Calculated properties

Crystal, Symmetry, Functional, Electronic density of states near the Fermi level (within about 0.2 eV) [states/eV per atom], Spin polarization near the Fermi level [%], Highest spin magnetic moment among all atomic sites [μ_B]
CrGa₂S₄, P3̄m1, r2SCAN-L, 0.509, 66.59, 3.478